| compound | space group | method | shear modulus of elasticity [GPa] | E [GPa] |
|---|---|---|---|---|
| KBaAl4Si4 | P4/mmm | r2SCAN | 17 | 43 |
| TiCrAs | I4/mmm | r2SCAN | 63 | 161 |